r2SCAN, of the electrons alone, at long wavelengths gives Zn2SiO4 [Pmn21] a birefringence Δn of 0.014 and a RI of 1.727. As measured, Zn2SiO4 (rhombohedral, R-3) has a size of the birefringence of 0.02. As measured, Zn2SiO4 (willemite, R-3) has a refractive index of 1.691 (at 589 nm).

r2SCAN, of the electrons alone, at long wavelengths gives ZrHfBa2O6 [Fm-3m, #225] a birefringence Δn of 0.000 and a RI of 2.100.